Simulation summary

* IrB₃ in P6₃/mmc, neutral boron vacancy (4-fold site), 32-atom simulation cell: HSE06 DOS near EF (about ±0.4 eV) 0.328 states/eV per atom
* Ru₃P₂ in P-3m1: PBEsol DOS near EF (about ±0.4 eV) 0.585 states/eV per atom
* TiAlNb2C4 in P-1: r2SCAN DOS near EF (about ±0.4 eV) 0.205 states/eV per atom
* Ag₉Al₂Sn in P4/mmm: PBEsol DOS near EF (about ±0.4 eV) 0.295 states/eV per atom
* HfSeTe in Cm: HISS DOS near EF (about ±0.4 eV) 0.042 states/eV per atom
* Co₃BSn in Pm-3m, neutral boron vacancy, 35-atom simulation cell: r2SCAN DOS near EF (about ±0.4 eV) 0.533 states/eV per atom, DOS spin polarization near EF -21.60 %, total spin magnetic moment of the cell 18 μ_B, maximum spin magnetic moment on a single atom 1.045 μ_B
* Pt₂B in P6₃/mmc, selenium on the boron site, on 1 of 8 sublattice sites: r2SCAN DOS near EF (about ±0.4 eV) 0.422 states/eV per atom
* RhGaSb in F-43m, neutral antisite rhodium on the antimony sublattice, 24-atom simulation cell: OFR2 DOS near EF (about ±0.4 eV) 0.474 states/eV per atom
* Ca₂BiSb in R3m, neutral calcium vacancy (site 2 of 2), 32-atom simulation cell: PBEsol DOS near EF (about ±0.4 eV) 0.279 states/eV per atom
* Ba₂ZrTaO₆ in Fm-3m: AM05 DOS near EF (about ±0.4 eV) 0.190 states/eV per atom
* Ni₂Ge in P6₃/mmc: vdW-DF2 DOS near EF (about ±0.4 eV) 0.556 states/eV per atom
* YAg₅ in F-43m: HSE06 DOS near EF (about ±0.4 eV) 0.446 states/eV per atom
* AlB2-type VB2 in P6/mmm, Mo substituting for V, 1 in 8: HSE06 DOS near EF (about ±0.4 eV) 0.270 states/eV per atom
* FeNi₂ in I4₁/amd: PBEsol DOS near EF (about ±0.4 eV) 0.908 states/eV per atom, DOS spin polarization near EF -51.87 %, G_Hill 105.2 GPa, VRH Young's modulus 272.3 GPa, elastic stiffness constant C11 309.7 GPa, elastic stiffness constant C12 180.7 GPa
* ordered Ta₀.₁₂₅Nb₀.₈₇₅As₀.₂₅P₀.₇₅ in Cm, neutral niobium vacancy (site 2 of 7), 32-atom simulation cell: HISS DOS near EF (about ±0.4 eV) 0.290 states/eV per atom
* Zr₄AuC₂As in P-6m2, hafnium on the zirconium site (site 2 of 2), on 1 of 16 sublattice sites: r2SCAN DOS near EF (about ±0.4 eV) 0.476 states/eV per atom
* CaYPd₆ in P-6m2: PBEsol DOS near EF (about ±0.4 eV) 0.782 states/eV per atom
* MgPt₆Pd in Fm-3m, neutral hydrogen at an interstitial site, 32-atom simulation cell: PBEsol DOS near EF (about ±0.4 eV) 0.926 states/eV per atom
* La₂IrIn₈ in Cmmm, zirconium on the lanthanum site, on 1 of 6 sublattice sites: r2SCAN DOS near EF (about ±0.4 eV) 0.373 states/eV per atom
* VMoN₂ in P-6m2, antimony on the vanadium site, on 1 of 9 sublattice sites: r2SCAN DOS near EF (about ±0.4 eV) 0.468 states/eV per atom
* Ca3YHf2As6 in C2/m: r²SCAN+D3(BJ)+SOC DOS near EF (about ±0.4 eV) 0.270 states/eV per atom
* Mg₄La₂PdAu in Amm2, platinum on the gold site, on 1 of 4 sublattice sites: r2SCAN DOS near EF (about ±0.4 eV) 0.561 states/eV per atom
* Nb₃ReSe₈ in Cm: r²SCAN+D3(BJ) (remark: doubtful) DOS near EF (about ±0.4 eV) 0.270 states/eV per atom, DOS spin polarization near EF -26.09 %
* Sn₂Si₅ in P1: LDA DOS near EF (about ±0.4 eV) 0.091 states/eV per atom